Calculated properties

Crystal & Space group & Theory & Mean atomic volume [Å³ per atom] \\
\hline
Pd5Ag2As & I4/mmm & DFT-r2SCAN & 16 \\